{"formula": "Na5LiSe6", "sg": "P-62m", "xc": "PBEsol", "lattice parameter along the a axis [Å]": 7.841, "cell length c [Å]": 5.479, "ρ [g/cm³]": 3.391, "⟨dNN⟩ [Å]": 2.704, "distance from selenium to the closest atom in its first coordination shell [Å]": 2.464, "distance from Se to its farthest first-shell neighbor [Å]": 3.070}
{"formula": "WNbO₄", "sg": "P-6m2", "case": "-3% biaxial strain in the (0001) plane, other dimensions held", "xc": "PBE+D3(BJ)", "remark": "doubtful", "ΔE vs. the undeformed cell [meV per atom]": 44.55}